vdW-DF3-opt1 predicts that HfCu4Zn in F-43m (remark: doubtful: it includes the strain energy of another functional's geometry) has a formation energy of -0.2 eV per atom.
rVV10 predicts that ReNb2S6 in Cm has a formation energy of -1.1 eV per atom.
r2SCAN meta-GGA predicts that NiCo2ZrSi5 in P3m1 has a formation energy of -0.4 eV per atom.
r2SCAN meta-GGA predicts that TaV2Ti2Si10 in I4/mmm has a formation energy of -0.3 eV per atom.
TM gives BiSb3S3Te3 in Imm2 (remark: doubtful: it includes the strain energy of another functional's geometry) a formation energy of 0.0 eV per atom.
HSE06 hybrid DFT predicts that RhCoCr4 in F-43m has a formation energy of 0.9 eV per atom.
BEEF-vdW predicts that MgCuP in P4/nmm has a formation energy of -0.4 eV per atom.
rev-vdW-DF2 gives ReNb2S3Se3 in Cm (remark: doubtful: it includes the strain energy of another functional's geometry) a formation energy of -0.9 eV per atom.
BLYP gives TlHgCsCl6 in P312 a formation energy of -1.1 eV per atom.
DFT-LDA gives HfAlGe in Cmcm (remark: doubtful: it includes the strain energy of another functional's geometry) a formation energy of -0.5 eV per atom.
MACE-MPA-0 (machine-learned potential) gives Cu3Rh5 in Cmmm a formation energy of 0.1 eV per atom.
DFT (PBEsol) gives Sr2FeCrSe6 in Fm-3m a formation energy of -0.8 eV per atom.
r2SCAN+D3(BJ) gives PtHfSSe3 in Cm a formation energy of -1.0 eV per atom.
DFT (PBEsol) gives cochromite (cobalt chromite) (remark: not the ground state) a formation energy of -1.6 eV per atom. When it is measured, the formation enthalpy is -342.1 kcal/mol (298 K).
HSE06 hybrid DFT predicts that B5P2AsSb2 in P1 (P1 order with 56% unlike pairs) has a formation energy of 0.0 eV per atom.
HSE06 hybrid DFT gives Rh4MoTi5 in P4/mmm a formation energy of -0.8 eV per atom.
r2SCAN meta-GGA predicts that SnCdBeO4 in P-42_1m has a formation energy of -1.7 eV per atom.
r2SCAN meta-GGA predicts that Mn2Fe5Co in P3m1 (remark: doubtful: a missing or small moment may come from starting with too little spin, or none) has a formation energy of 0.6 eV per atom.
optPBE-vdW predicts that HfPdNiAl in P-3m1 has a formation energy of -0.7 eV per atom.
DFT-LDA gives Cu3Hg5 in P4/mmm (remark: doubtful: it relaxed to a cell whose proportions differ from the given one's by over 8%) a formation energy of 0.1 eV per atom.
r2SCAN+rVV10 predicts that Pt2TiS3Se3 in Cm (remark: doubtful: it includes the strain energy of another functional's geometry) has a formation energy of -0.8 eV per atom.
DFT (PBEsol) gives Ti5CuAl4 in P4/mmm a formation energy of -0.4 eV per atom.
PET-MAD-S 1.6 (machine-learned potential) gives BiHgBaCs in F-43m a formation energy of -0.7 eV per atom.
r2SCAN meta-GGA gives Al4Ni2CoTa in P4/mmm (remark: doubtful: it includes the strain energy of another functional's geometry) a formation energy of -0.4 eV per atom.
HSE06 hybrid DFT gives SnCdCu2S2Se2 in C2 a formation energy of -0.5 eV per atom.
PET-OMAD-S (machine-learned potential) predicts that In2Sc5N7 in C2/m (C2/m order with 48% unlike pairs) has a formation energy of -1.4 eV per atom.
r2SCAN meta-GGA gives PNi2GaO6 in R3 a formation energy of -1.6 eV per atom.
revTPSS predicts that sodium lanthanum titanate (NaLaTi2O6) in P4/mmm (remark: doubtful: it includes the strain energy of another functional's geometry) has a formation energy of -3.1 eV per atom.
HSE06+D3(BJ) predicts that Pt3TaS3Se5 in P3m1 has a formation energy of -0.6 eV per atom.
HSE06 hybrid DFT predicts that HfCa2O4 in I4/mmm has a formation energy of -3.2 eV per atom.
r2SCAN+rVV10 predicts that SnPb2I6 in R-3m has a formation energy of -0.9 eV per atom.
HSE06 hybrid DFT gives Zr3Pd4Sb4 in I-42m (remark: doubtful: it includes the strain energy of another functional's geometry) a formation energy of -1.0 eV per atom.